Within r2SCAN+rVV10, BN (space group No. 194) (layered hexagonal, shear on the (0001) plane toward [21̄1̄0], all other stress components held at zero) is found to have a bond distance r_B–N (bond with the largest elongation, shear strain 0%) of 1.443 Å, a bond distance r_B–N (bond with the largest elongation, shear strain 1.4%) of 1.443 Å, a bond distance r_B–N (bond with the largest elongation, shear strain 3.5%) of 1.443 Å, a bond distance r_B–N (bond with the largest elongation, shear strain 7%) of 1.443 Å, a bond distance r_B–N (bond with the largest elongation, shear strain 8.8%) of 1.443 Å and a bond distance r_B–N (bond with the largest elongation, shear strain 10.5%) of 1.443 Å.